{"compound": "reaction Ru(EtCp)2* → Ru(cyclo[C(CHCH3)CHCHCHCH])(EtCp)* + H* on Al-terminated RuAl(100) precovered with 1.9 CH3CH(CH2)CH3 per nm²", "system": "1.61 nm² cell", "method": "r2SCAN+rVV10//rev-vdW-DF2", "remark": "the same calculation in rev-vdW-DF2 missed its lab check on clean surfaces' barriers; any barrier to entering the layer is left out", "Ea,app (from the gas-phase reactant) [eV]": 0.11}